Simulation summary

r²SCAN predicts that half-Heusler FeNiSb has a magnetic moment of 0.0 μB per atom. Experiment gives it a saturation moment per atom of 0.787 μB (C1_b half-Heusler).

r²SCAN gives Ag11V12O36 (Cm) (remark: the magnetic order is undecided) a magnetic moment of 0.0 μB per atom.

r²SCAN gives Pm30MgN30S (R-3) (remark: 4f moments left out) a magnetic moment of 0.0 μB per atom.

r²SCAN predicts that monoclinic lanthanum phosphate has a magnetic moment of 0.0 μB per atom.

r²SCAN gives Co3Ni2BeGe3 (P63/mmc) a magnetic moment of 0.3 μB per atom.

HSE06 predicts that Ba12Sr4Ca7GeMo8O48 (Cm) has a magnetic moment of 0.0 μB per atom.

r²SCAN predicts that Sc6WO12 (R-3) has a magnetic moment of 0.0 μB per atom.

r2SCAN+U gives PbCu6MnW8O32 (P1) a magnetic moment of 0.0 μB per atom.